First-principles data

## bare amorphous Al2O3, etch step NF3(g) → 2 F (each on 1 Al) + NF (on 2 Al and 2 O), with the surface's Al-O formed, and Al-O parted (NF3 breaking its N-F bond), 1.11 nm² cell
r2SCAN+rVV10 results
remark: one patch of a glass that a learned potential made
fluorine–nitrogen separation in the transition state for the bond that breaks: 1.61 angstrom